Simulation summary

Calculations on CoNi7Si4 in P-3m1, #164 (under 5 GPa) with PBE yield a cell parameter a of 3.877 Å, a c-axis lattice parameter of 9.873 Å, a calculated density of 7.521 g/cm³ and an average nearest-neighbor distance ⟨d_NN⟩ of 2.316 Å.

With MACE-MPA-0 (machine-learned potential), we obtain for Pb2HfTiO6 in P4mm a volume per atom of 14.0 Å³ per atom.

With HSE06, we obtain for AlBiFe2O6 in R3, #146 (under +3.6% shear between [1-100] and [0001]) a net magnetic moment μ of 0.00 μB per atom.

With r2SCAN+rVV10, we obtain for TaNbB2 in Amm2 (+3% uniaxial strain along [100], other dimensions held) a density of states within about 0.2 eV of the Fermi energy of 0.205 states/eV per atom.

Calculations on MgO4SiZn in I212121, #24 with PBEsol yield a CBM effective mass of 0.37 mₑ.

Calculations on LiBiSe2 in R-3m with MACE-MPA-0 (machine-learned potential) yield a volume per atom of 24.6 Å³ per atom.

With PBE, we obtain for PtS4Sn in Imma, #74 (under +3% shear between [100] and [010]) a hole effective mass m_h* harmonically averaged over directions of 0.693 mₑ.

With LDA, we obtain for MgHfO3 in P4mm a lowest q = 0 optical phonon frequency ν_opt (minus sign if imaginary) of 59.49 cm⁻¹, a mean high-frequency relative permittivity of 3.927, a static refractive index n(0) averaged over directions of 1.982 and a birefringence Δn (n_e − n_o) of -0.010.

With PET-OMat-S+D3(BJ) (machine-learned potential), we obtain for bismuth oxyselenide in I4/mmm, #139 (-2.4% [001] uniaxial strain) a lowest q = 0 optical phonon frequency ν_opt (minus sign if imaginary) of 65.87 cm⁻¹.

Calculations on InGa3Te2Se2 in P3m1 with PBE+D3(BJ) yield a volume per atom of 28.5 Å³ per atom.

With PBE, we obtain for Ca2Ni5Ga6Al6 in R-3m a net magnetic moment μ of 0.00 μB per atom.

With PBE, we obtain for NaLaZr2O6 in I-42m (+2% biaxial strain in the (001) plane) a volume per atom of 14.1 Å³ per atom.